DFT-HSE06 gives K3Ba2PuO6 [C2/m] a calculated least direct gap of 3.12 eV. r²SCAN+rVV10 gives orthorhombic InMnSr2Te5 [Cmc2_1] a quadrupole coupling size (In) of 111 MHz and a highest NQR line (In) of 17.1 MHz. DFT-r2SCAN gives tetragonal Hf2Ni2Sb [P4/mbm] a unscreened plasma energy of free electrons of 3.20 eV, a least unscreened plasma energy over polarisations of 2.48 eV, a lowest plasmon of 16.75 eV, a sunlight absorbed by an opaque piece of 42 %, a daylight through a 10 nm film of 22 % and a width of hyperbolic range of 0.00 eV. DFT-r2SCAN gives tetragonal Bi2FeHf2Pd [I-42d] an electron effective mass of 0.44 m_e.